{"formula": "beta-N₄Si₃", "sg": "P6₃/m, No. 176", "case": "complex formed by a Ti-for-Si substitution and a N vacancy defect, at the N site with 3 Si neighbors (average distance 1.74 Å), spin moment 0 μB in the -1 charge state and 1 μB in the -2 charge state, with the -1 charge state in a metastable structure", "xc": "DD-r2SCAN", "remark": "such values missed their lab check", "Franck–Condon energy EFC in final charge state -1, from the ground-state geometry of initial charge state -2 [eV]": 0.64, "mean number of phonons emitted (Huang–Rhys factor) on relaxing in charge state -1 from the charge -2 geometry": 8.2, "effective phonon energy ħΩ in charge state -1, along the -1/-2 configuration coordinate [meV]": 65, "Franck–Condon energy EFC in final charge state -2, from the ground-state geometry of initial charge state -1 [eV]": 0.63, "mean number of phonons emitted (Huang–Rhys factor) on relaxing in charge state -2 from the charge -1 geometry": 8.3, "effective phonon energy ħΩ in charge state -2, along the -1/-2 configuration coordinate [meV]": 63}
{"formula": "a single V adatom on Al(100)", "xc": "PBEsol", "remark": "the same calculation in r2SCAN+rVV10 missed its lab check on barriers", "activation energy for adatom hopping along the easiest direction [eV]": 0.863, "exchange-mechanism migration barrier of the adatom at the surface [eV]": 0.156}
{"formula": "Si₂Ti", "sg": "Cmcm, No. 63", "case": "indium impurity atoms dissolved, chemical potentials bounded by the elemental phases or spontaneous vacancy formation, competing compounds not considered", "xc": "optB86b-vdW on r2SCAN geometries", "remark": "not checked against measurements; a lower, disordered structure isn't counted; this route is in doubt", "Ti-rich equilibrium activation enthalpy of interstitial diffusion, with its most stable site as the zero of energy [eV]": 7.24, "Si-rich equilibrium activation enthalpy of interstitial diffusion, with its most stable site as the zero of energy [eV]": 6.39}
{"formula": "the gas-phase insertion InCl3 + GeH2 → In(GeH2Cl)Cl2", "xc": "ωB97X-D3(BJ)", "change in entropy from reactants to products at 298 K and 1 bar [J/(mol K)]": -141.3, "zero-point vibrational energy contribution to the heat of reaction [kJ/mol]": 14.6}
{"formula": "bixbyite O₃Y₂", "case": "diffusion of interstitial Hf, path: the lowest for long-range travel, charge +2", "xc": "HSE06", "remark": "not checked against measurements", "Em [eV]": 2.13, "migration volume (positive if pressure raises the barrier) [Å3]": 5.4, "dE_m/dε for in-plane biaxial strain, (001) plane (ε > 0 in tension, min. over orientations) [meV/%]": -181, "highest slope of migration energy vs. tensile biaxial strain in the (001) plane among hop orientations [meV/%]": 53, "min. dE_m/dε over orientations (uniaxial stress ∥ [110], tensile ε > 0) [meV/%]": -163, "maximum strain derivative of the migration barrier over orientations, uniaxial stress along [110] (tensile strain positive) [meV/%]": 95}
{"formula": "beta-Ga₂O₃", "case": "complex formed by a Hf-for-Ga substitution and a Ga vacancy defect, 4-fold O-coordinated Ga site (mean distance 1.84 Å) and 4-fold O-coordinated Ga site (mean distance 1.84 Å), total magnetic moment 2 μB for q = +2 and 1 μB for q = +1", "xc": "HISS", "remark": "one charge is never the lowest (negative U); the pair isn't bound at some charges; the carrier changes its orbital on the way; one vibration describes it poorly; the host also self-traps holes; from an extrapolated curve; such barriers missed their lab check, and real ones can be far lower", "hole capture barrier Eb (classical, CCD, initial charge state q = +1) [eV]": 0.01}
{"formula": "pristine Ir(111)", "case": "surface Ir atom (bonded to 9 Ir, and to C of the adsorbate; 0.1 Å above the adsorbate-free surface's top heavy atom; one of 3 alike) beside intact adsorbed Ir(acac)3, surface coverage 0.63 nm⁻²", "xc": "RPBE ΔSCF on r2SCAN+rVV10 geometries", "remark": "its lab check passed, but had no case like this", "BE(Ir 4f7/2) relative to the Fermi edge with single-line experimental calibration [eV]": 60.43, "Ir 4f7/2 chemical shift referenced to the substrate's own Ir 4f7/2 line [eV]": -0.38}
{"formula": "gas-phase oxidative addition Ru(PhEt) + HBr → RuH(PhEt)Br", "case": "PhEt: ethylbenzene", "xc": "collision theory for hard spheres 5 Å across", "remark": "not checked against measurements; no saddle was found, and the real rate may be far lower; needs a change of spin, so may be far slower; may be far slower at low pressure", "upper-bound log10 k_inf (singlet pathway, T = 100 °C, k_inf in cm3 molecule-1 s-1)": -9.5, "upper-bound log10 k_inf (singlet pathway, T = 200 °C, k_inf in cm3 molecule-1 s-1)": -9.5, "upper-bound log10 k_inf (singlet pathway, T = 300 °C, k_inf in cm3 molecule-1 s-1)": -9.4, "upper-bound log10 k_inf (singlet pathway, T = 400 °C, k_inf in cm3 molecule-1 s-1)": -9.4}
{"formula": "gas-phase dissociative ionization e⁻ + V(NtBu)H3 → V(NtBu)H2⁺ (rearranged) + H + 2 e⁻", "xc": "PBE0-D3(BJ)//ωB97X-D3(BJ)", "remark": "not checked against measurements", "thermochemical threshold at 0 K [eV]": 8.05}
{"formula": "4H-CSi", "case": "complex formed by a C antisite on the Si site and a C antisite on the Si site, lowest-energy configuration for each charge state", "xc": "HSE06", "remark": "the pair may not be bound; not checked against measurements", "change in defect formation energy at -1.5% volumetric strain under hydrostatic deformation, charge state 0 [meV]": -441, "change in defect formation energy at +1.5% volumetric strain under hydrostatic deformation, charge state 0 [meV]": 426, "change in defect formation energy at -2% biaxial strain in the (001) plane for charge state 0 [meV]": -1121, "change in defect formation energy at +2% biaxial strain in the (001) plane for charge state 0 [meV]": 988, "strain-induced shift in formation energy for the lowest-energy defect orientation, uniaxial stress along [100], -1% strain, q = 0 [meV]": -226, "strain-induced shift in formation energy for the lowest-energy defect orientation, uniaxial stress along [100], +1% strain, q = 0 [meV]": 199}
{"formula": "a single V adatom on graphene", "xc": "rev-vdW-DF2", "remark": "the same calculation in r2SCAN+rVV10 missed its lab check on barriers; a closer site of lower spin may have been missed", "activation energy for adatom hopping along the easiest direction [eV]": 0.227}
{"formula": "monoclinic HfO2(010) between Mo(110) electrodes with 5.6 more O per nm²", "case": "O atom (bonded to 1 Mo at 2.01 Å and 2 Hf at 2.03 to 2.05 Å; 2.9 Å from the defect's centre; 1.9 Å into the monoclinic HfO2(010) from the electrode's outer plane) at N on O's site (1.7 Å into the monoclinic HfO2(010) from the electrode's outer plane) in a stack", "xc": "PBEsol ΔSCF on r2SCAN geometries", "remark": "atoms' shifts narrowly missed their lab check; one small model of the interface", "change in the same atom's O 1s binding energy on introducing the defect [eV]": -0.09, "initial-state term of ΔEB(O 1s) relative to the same atom in the defect-free model [eV]": -0.07, "final-state relaxation contribution to the O 1s BE shift vs. the same atom with no defect [eV]": -0.02}
{"formula": "α-cristobalite SiO2(101) with 4.9 single silanols per nm²", "case": "reaction Y-O-H* + SiH(NMe2)3 → Y-O-SiH(NMe2)2* + HNMe2 (next cycle's ligand exchange; following O-H* + YCp3 → O-Y(C5H5)2* + CpH and then O-Y(C5H5)2* + H2O → O-Y(C5H5)(OH)* + CpH and then O-Y(C5H5)(OH)* + H2O → O-Y(OH)2* + CpH; the grafted Y is bonded to three O and one OH of the surface), 1.63 nm² cell", "xc": "r2SCAN+rVV10", "remark": "a surface group had already gained or lost an atom, unlike in the equation; the reference surface relaxed to a lower form; the starting fragment isn't quite the equation's", "TS bond length of the new H-N bond [Å]": 1.44, "TS bond length of the new Si-O bond [Å]": 1.76, "TS bond length of the scissile O-H bond [Å]": 1.11, "TS bond length of the scissile Si-N bond [Å]": 1.93, "lower limit of the transition-state imaginary vibrational frequency [cm-1]": 820}
{"formula": "gas-phase protolysis TaH3Cp2 + CH3C(O)OH → TaH3(CH3C(O)O)Cp + CpH", "xc": "PBE0-D3(BJ)//ωB97X-D3(BJ)", "remark": "the same calculation in ωB97M-V missed its lab check on activation energies; part of the path wasn't followed, so the barrier may be higher", "activation enthalpy at 298 K relative to the separated reactants on the singlet surface [kJ/mol]": 144.2}
{"formula": "zircon-type HfO₄Si", "case": "complex formed by a B-for-Si substitution and an Y-for-Hf substitution, charge -1, spin 1/2, about Cs symmetry, nucleus: Hf with 8 O at 2.10 to 2.26 Å, 4.19 Å from the atom with the most spin", "xc": "HSE06", "Voronoi spin population of the atom [electrons]": 0.009, "s-projected spin magnetization within the atom's PAW sphere [electrons]": 0.001, "PAW-sphere p spin population of the atom [electrons]": 0.002, "d-orbital spin population in the atom's PAW sphere [electrons]": 0.006}
{"formula": "RuSi", "sg": "Pm-3m, No. 221", "case": "Mo diffusion by exchange with a vacancy, substitutional on the Si site, paired with a Si vacancy, chemical potentials limited by the elemental phases or spontaneous vacancy formation, competing compounds neglected", "xc": "PBEsol on r2SCAN geometries", "remark": "the same calculation in r2SCAN missed its lab check; an upper bound; diffusion in real samples may be far faster", "Ru-rich activation energy for diffusion via equilibrium vacancies [eV]": 3.03, "Si-rich activation energy for diffusion via equilibrium vacancies [eV]": 3.95}